Computed values

Within HSE06 on r2SCAN+rVV10 geometries, an unsupported 6-cation-layer ZrO2 (110) slab cleaved from the tetragonal P42/nmc phase (indexed on a 3.6 × 3.6 × 5.2 Å cell, with 1 × (3 O replaced by 2 N) on each face per 26 Å² cell) (remark: not checked against measurements; it may have no barrier to the lower form; only metastable; the k-mesh can miss a band edge) is found to have an ionization energy (IE) on the side with the higher vacuum energy of 7.35 eV, an ionization potential (IP) at the face with the lower vacuum level of 5.50 eV, an electron affinity of the surface with the higher vacuum level of 4.17 eV, an electron affinity Eea of the termination with the lower vacuum energy of 2.33 eV and a computed bandgap energy (counting any surface states) of 3.2 eV.
an isolated slab with 8 metal-atom layers built from bulk P21/c HfO2 in the (-101) orientation (with 3 HF taken up on each face per 35 Å² cell) was studied in r2SCAN+rVV10 (remark: not checked against measurements; sensitive to the arrangement of H; the k-mesh can miss a band edge), where its VBM depth below the mean vacuum level of the two faces equals 8.05 eV, its mean electron affinity of the two faces equals 3.39 eV and its computed bandgap energy (counting any surface states) equals 4.7 eV.
a free-standing (210) film of 7 cation layers cut from antipolar orthorhombic (Pbca) Hf0.5Zr0.5O2 (indexed on a 10.0 × 5.2 × 5.1 Å cell, Hf and Zr in alternate planes, bare) was studied in one-shot HSE06 on r2SCAN+rVV10 orbitals and geometries (remark: not checked against measurements; the k-mesh can miss a band edge), where its ionization energy (IE) on the side with the higher vacuum energy equals 6.36 eV, its ionization potential (IP) at the face with the lower vacuum level equals 6.12 eV, its electron affinity of the surface with the higher vacuum level equals 1.56 eV, its electron affinity Eea of the termination with the lower vacuum energy equals 1.32 eV and its computed bandgap energy (counting any surface states) equals 4.8 eV.